Computed values

Molybdenum at an interstitial site in Al3As4In in P-43m (ordered alloy) was studied in DFT (r2SCAN) (remark: the spin is unsure; a lower state may be missing), where its number of unpaired spins in charge state +3 equals 3, its number of unpaired spins in charge state +2 equals 2, its number of unpaired spins in charge state +1 equals 1, its number of unpaired spins in charge state 0 equals 0.0, its m_loc(Mo), q = +3, PAW-sphere projection equals 2.24 Bohr magnetons and its m_loc(Mo), q = +2, PAW-sphere projection equals 1.48 Bohr magnetons. Within DFT (r2SCAN), Bi on S's site in zinc-blende CdS in F-43m (remark: the spin is unsure) is found to have a number of unpaired spins in charge state +5 of 0.0, a number of unpaired spins in charge state +3 of 0.0, a number of unpaired spins in charge state +1 of 2, a number of unpaired spins in charge state 0 of 1, a number of unpaired spins in charge state -1 of 0.0 and a m_loc(Bi), q = +1, PAW-sphere projection of 0.89 Bohr magnetons.